{"formula": "H-doped 180° (010) domain wall (H on the O site) in the polar orthorhombic Pca2_1 phase of Hf0.5Zr0.5O2", "case": "with the tetragonal pattern reversed and the polar layers in register, which is locally Pbca, cations ordered in planes that alternate along c, charge +1, defect at (0.25, 0.75, 0.25) of the non-polar parent's cell, 3-fold O site, one defect per 53 Å² of wall", "xc": "r2SCAN+rVV10", "shortest bond length of H at its most favourable position at the domain wall [Å]": 2.10, "net atomic charge of H from Bader analysis, most stable site at the DW [e]": -0.65, "shortest hydrogen bond in the energetically preferred domain [Å]": 2.10, "Bader charge on H in the energetically favored domain [e]": -0.65}